Calculated properties

rev-vdW-DF2//r2SCAN+rVV10 gives the reaction O-H* + Hf(MeCp)2Me2 → O-Hf(MeCp)Me2* + MeCpH (Hf(MeCp)2Me2 = dimethylbis(methylcyclopentadienyl)hafnium) on TiN(111), with a full layer of O in the places of the next N, and H on one O in three (1.62 nm² cell) (remark: r2SCAN+rVV10 missed its lab check on barriers; a higher saddle may lie on the way; an unconfirmed saddle) an Ea from the adsorbed state of 1.56 eV and an apparent activation energy relative to the separated reactants of 0.63 eV.
optB88-vdW//r2SCAN+rVV10 predicts that the reaction Mo(CO)6 → MoC6O6* (in which the surface's O-H bond parts) on monoclinic HfO2(-111) hydroxylated to 2.3 OH/nm² at terminal sites and 2.3 OH/nm² at bridging sites (surface cell area 1.31 nm²) (remark: r2SCAN+rVV10 missed its lab check on barriers) has an Ea from the adsorbed state of 0.60 eV and an apparent activation energy relative to the separated reactants of -0.27 eV.